Calculated properties

[ωB97X-D3(BJ)] gaseous Ga(OH)2⁻, singlet, anion of: dihydroxogallium: shortest Ga–O bond length (central atom to ligand) = 1.894 Å, longest Ga(center)–O(ligand) distance = 1.926 Å, θ(O–Ga–O) = 93 degrees